{"compound": "RbK3Zn2Pb2", "space_group": "Pm", "method": "r²SCAN shifted to the HSE06 gap", "calculated absorption onset energy minus bandgap [eV]": 0.35, "E_onset (direct absorption, α = 10/μm) [eV]": 1.56, "direct absorption coefficient at 589 nm [per μm]": 59, "photovoltaic efficiency limit of a 0.5 μm film from direct optical transitions [%]": 10.1}
{"compound": "AgV3O8", "space_group": "C2/m", "method": "DFT-r2SCAN", "m* of holes at 2° from the c-axis [m_0]": 0.67, "hole eff. mass (2° from bc-plane normal) [m_0]": 34}
{"compound": "Mg₅Sn₂", "space_group": "Ibam", "method": "DFT-r2SCAN", "volume per atom [Å3/atom]": 23.1}
{"compound": "ScNbGe", "space_group": "P4/nmm", "method": "DFT-r2SCAN", "mean atoms-in-molecules (AIM) basin volume for Sc [Å^3]": 12.3, "mean atoms-in-molecules (AIM) basin volume for Nb [Å^3]": 17.4, "mean atoms-in-molecules (AIM) basin volume for Ge [Å^3]": 27.4}
{"compound": "Ca₆Ge₂NS", "space_group": "P2₁/c", "method": "DFT-HSE06", "calculated band gap E_g [eV]": 0.00}
{"compound": "Ac₃ScRh₂O₉", "space_group": "P-3m1", "method": "DFT-r2SCAN", "calculated band gap E_g [eV]": 1.43}
{"compound": "Cs3Sr2SnBr9", "space_group": "P-3m1", "method": "DFT-HSE06", "calculated band gap E_g [eV]": 4.11}
{"compound": "CrTiBr₆", "space_group": "C2/c", "method": "DFT-HSE06", "calculated band gap E_g [eV]": 2.14}